{"formula": "an extra Au atom in amorphous Si3N4", "case": "mean over cells' lowest sites", "xc": "HSE06 on r²SCAN geometries", "remark": "not checked against measurements; a learned potential made the glass; charge or spin leaves the guest in some cells; the guest binds to a flaw of the glass in some cells; inside a band", "(+3/+2) CTL above the VBM [eV]": -0.02}
{"formula": "gas-phase reaction PtCl₂(CO)₂ + PH₃ → Pt(PH₂)Cl(CO)₂ + HCl", "xc": "ωB97X-D3(BJ)", "Pt-P distance (new bond, first product) [Å]": 2.34, "Mayer bond index for the Pt-P bond formed in the first product": 0.90, "Hirshfeld charge q(Pt) in the first product [e]": 0.25, "H-Cl distance (new bond, second product) [Å]": 1.28, "BO_Mayer(H–Cl) of the new bond in product 2": 0.99}
{"formula": "Si2N2O", "sg": "Cmc21", "case": "Mn on Si's site, charge +1, spin 1, about C1 symmetry, nucleus: Mn with 1 O at 1.68 Å and 3 N at 1.75 to 1.76 Å, part of the defect and with the most spin", "xc": "DD-PBE0 on HSE06 geometries", "remark": "transition-metal guests' couplings missed their lab check; the orbital term is left out, and may be large", "⁵⁵Mn isotropic hyperfine coupling constant [MHz]": -85.9, "A_aniso(⁵⁵Mn) (A∥ = A_iso + 2A_aniso) [MHz]": -26.7}
{"formula": "TaN (tantalum(III) nitride)", "sg": "P6̄m2", "case": "bromine interstitial migration, in its equilibrium configuration Br kicks out a host N atom and occupies its site", "xc": "RPBE on rescaled r²SCAN geometries", "remark": "not checked against measurements; the small cell strains the interstitial, raising its energy; the small cell strains the saddle, raising its energy; a lower path may have been missed; reaching this path from the most stable site may cost more", "Em (3D diffusion, without ZPE) [eV]": 5.35, "Em for 3D diffusion (incl. r2SCAN ZPE) [eV]": 5.33}